Calculated properties

Within r2SCAN, a (11-20)-oriented surface of rhombohedral Al5P2As3 (space group R3m, #160) (4.0 Å film) is found to have a surface energy of 0.73 J/m2. Within PBE, a film, in (11-20) orientation, of SnMgCTe (about 8 Å thick (on the ordered crystal's own axes)) is found to have an ionization energy of 4.54 eV. Within PET-OMat-S (machine-learned potential), a (111)-oriented surface of L12 Co3Ta (space group Pm-3m, #221) (8.3 Å film) is found to have a surface energy of 2.41 J/m2. A substitutional lead impurity at the thallium site in trigonal TlPt2S3 (space group P-3m1, #164) (1 in 6) was studied in LDA, where its calculated widest gap near the Fermi level equals 0.849 eV and its calculated gap between filled and empty levels equals 0.000 eV. Within PBE, rhombohedral NbTaC2 (space group R-3m, #166) is found to have a density of states within about 0.4 eV of the Fermi level of 0.345 states/eV per atom. The (11-20) surface of Sn2GeSi (space group R3m) (8.6 Å film, hydrogen-capped) was studied in HSEsol, where its calculated band gap equals 1.51 eV. Within PBE, a (110)-oriented surface of zircon-type VLuO4 (space group I4_1/amd, #141) (5.0 Å film) is found to have an ionization energy of 7.60 eV. A substitutional phosphorus impurity at the sulfur site in orthorhombic AuKS (space group Cmcm, #63) (1 in 8) was studied in PBEsol, where its calculated widest gap near the Fermi level equals 1.316 eV and its calculated gap between filled and empty levels equals 0.175 eV. Within PBE, a neutral Cd-on-Ga antisite in spinel CdGa2O4 (space group Fd-3m) (28-atom cell) is found to have a mean outward shift of the defect site's first shell of neighbours of 0.195 Å and a largest shift of a host atom of 0.246 Å. Within LDA, a (110)-oriented surface of tetragonal TaHfC2 (space group P4/mmm, #123) (9.0 Å film) is found to have a density of states within about 0.2 eV of the Fermi level of 0.222 states/eV per atom. GaAlAsSb (space group Pm) was studied in PET-OMat-S+D3(BJ) (machine-learned potential), where its bulk modulus equals 58 GPa. Within MS2, a substitutional phosphorus impurity at the arsenic site (site 2 of 4) in orthorhombic Al5GaAs6 (space group Pmm2, #25) (1 in 12) is found to have a calculated widest gap near the Fermi level of 1.742 eV and a calculated gap between filled and empty levels of 1.742 eV.